Computed values

scheelite-type yttrium orthovanadate
functional: RPA@r2SCAN
energy relative to the I41/amd phase: 14.62 meV per atom